Simulation summary

* amorphous InGaZnO4 (cooled at 3 K/ps), O atom (bonded to 1 In, 1 Ga and 1 Zn; 2.62 Å from the defect) at an O vacancy (charge +2; the missing O was bonded to 3 In; nearest metals In at 2.3 Å, In at 2.6 Å, In at 2.7 Å, Ga at 2.8 Å and Ga at 3.1 Å): r2SCAN meta-GGA (remark: not checked against measurements; a learned potential made the glass; without the cell's charged background, about 0.2 eV higher per unit of positive charge; with the core hole its sign may differ) O 1s binding energy shift in the initial-state approximation, relative to the O mean in the pristine film 0.21 eV, O 1s BE shift (initial state only, same atom, defective minus pristine) 0.27 eV
* amorphous oxide with a metal composition of In:Ga:Zn = 4:2:3, O atom (bonded to 3 In; 3.11 Å from the defect) at an O vacancy holding one H (charge -1; as H on metal; the missing O was bonded to 1 In, 1 Ga and 1 Zn; nearest metals Zn at 1.8 Å, In at 1.8 Å, In at 2.8 Å, In at 2.9 Å and Ga at 3.1 Å): r2SCAN meta-GGA (remark: not checked against measurements; a learned potential made the glass; metals trap two of the electrons, and in HSE06 such forms are almost never as stable as charge +1; without the cell's charged background, about 0.2 eV higher per unit of positive charge; with the core hole its sign may differ) O 1s binding energy shift in the initial-state approximation, relative to the O mean in the pristine film -0.33 eV, O 1s BE shift (initial state only, same atom, defective minus pristine) -0.15 eV
* amorphous In-Zn oxide (In:Zn = 1:1), O atom (bonded to 2 In and 1 Zn; 3.02 Å from the defect) at an O vacancy (charge +2; the missing O was bonded to 4 In; nearest metals In at 2.3 Å, In at 2.3 Å, In at 2.3 Å, In at 2.5 Å and In at 3.3 Å): r2SCAN meta-GGA (remark: not checked against measurements; a learned potential made the glass; the structure isn't a minimum in HSE06; includes a lasting rearrangement of the glass; without the cell's charged background, about 0.2 eV higher per unit of positive charge; with the core hole its sign may differ) O 1s binding energy shift in the initial-state approximation, relative to the O mean in the pristine film -0.35 eV, O 1s BE shift (initial state only, same atom, defective minus pristine) 0.01 eV
* amorphous oxide of Ga and Zn in the atomic ratio 1:5, O atom (bonded to 1 Ga and 2 Zn; 3.84 Å from the defect) at interstitial H (charge -1; as a hydroxyl; nearest metals Zn at 2.5 Å, Zn at 2.5 Å, Zn at 2.6 Å, Zn at 2.6 Å and Zn at 3.1 Å): r2SCAN meta-GGA (remark: not checked against measurements; a learned potential made the glass; metals trap two of the electrons, and in HSE06 such forms are almost never as stable as charge +1; includes a lasting rearrangement of the glass; without the cell's charged background, about 0.2 eV higher per unit of positive charge; with the core hole its sign may differ) O 1s binding energy shift in the initial-state approximation, relative to the O mean in the pristine film 0.10 eV, O 1s BE shift (initial state only, same atom, defective minus pristine) 0.10 eV
* amorphous Ga2O3, O atom (bonded to 3 Ga; 2.55 Å from the defect) at interstitial H (charge -1; as H on metal; nearest metals Ga at 1.6 Å, Ga at 1.9 Å, Ga at 2.8 Å, Ga at 2.9 Å and Ga at 2.9 Å): r2SCAN meta-GGA (remark: not checked against measurements; a learned potential made the glass; usually not the lowest form at this charge; without the cell's charged background, about 0.2 eV higher per unit of positive charge; with the core hole its sign may differ) O 1s binding energy shift in the initial-state approximation, relative to the O mean in the pristine film -0.04 eV, O 1s BE shift (initial state only, same atom, defective minus pristine) -0.38 eV
* amorphous oxide with a metal composition of In:Ga:Zn = 2:2:1, O atom (bonded to 1 In, 1 Ga and 1 Zn; 3.15 Å from the defect) at interstitial H (charge -1; as H on metal; nearest metals Ga at 1.6 Å, In at 1.9 Å, Ga at 2.7 Å, Zn at 3.1 Å and Ga at 3.2 Å): r2SCAN meta-GGA (remark: not checked against measurements; a learned potential made the glass; usually not the lowest form at this charge; without the cell's charged background, about 0.2 eV higher per unit of positive charge; with the core hole its sign may differ) O 1s binding energy shift in the initial-state approximation, relative to the O mean in the pristine film -0.27 eV, O 1s BE shift (initial state only, same atom, defective minus pristine) -0.06 eV
* amorphous oxide with a metal composition of In:Ga:Zn = 2:1:1, O atom (neighbours Ga at 1.91 Å (which has 4 O), Ga at 1.94 Å (4 O), Zn at 2.16 Å (4 O), In at 2.31 Å (5 O)), pristine, quenched model 1: r2SCAN meta-GGA (remark: not checked against measurements; a learned potential made the glass) O 1s binding energy shift in the initial-state approximation, relative to the O mean in the pristine film 0.40 eV
* amorphous oxide with a metal composition of In:Ga:Zn = 1:3:2, O atom (bonded to 2 Ga and 1 Zn; 2.63 Å from the defect) at an O vacancy holding one H (charge -1; as H on metal; the missing O was bonded to 1 In, 1 Ga and 2 Zn; nearest metals Ga at 1.5 Å, Zn at 1.9 Å, Zn at 2.6 Å, In at 2.7 Å and Ga at 3.6 Å): r2SCAN meta-GGA (remark: not checked against measurements; a learned potential made the glass; it may ionize in a larger cell; metals trap two of the electrons, and in HSE06 such forms are almost never as stable as charge +1; without the cell's charged background, about 0.2 eV higher per unit of positive charge; with the core hole its sign may differ) O 1s binding energy shift in the initial-state approximation, relative to the O mean in the pristine film -0.35 eV, O 1s BE shift (initial state only, same atom, defective minus pristine) -0.70 eV